Within HSE, Sr on Hf's site next to W on Hf's site in monoclinic HfO2 (P21/c) (remark: the host may rearrange around Sr_Hf–W_Hf(+2); the host may rearrange around Sr_Hf(+2)) is found to have a pair binding energy (Fermi level at the host's own trapped hole's level, positive means attraction) of -0.33 eV.